DFT results

[r²SCAN] Co6MnSi (Amm2): net spin moment = 1.7 μB/atom
[r²SCAN] Pt8Mg (I4/mmm): net spin moment = 0.0 μB/atom
[r²SCAN] Ir7Mg4As6 (Im-3m): net spin moment = 0.0 μB/atom
[r²SCAN] orthorhombic VBaS3 (Cmc21) (remark: the magnetic order is undecided): net spin moment = 0.0 μB/atom
[r²SCAN] Ti2HfN3 (Immm): net spin moment = 0.0 μB/atom
[r²SCAN] LaPtAu2 (C2/c): net spin moment = 0.0 μB/atom
[HSE06] In4Sb3P (I-42m): net spin moment = 0.0 μB/atom
[r²SCAN] CuIr (P4/nmm): net spin moment = 0.0 μB/atom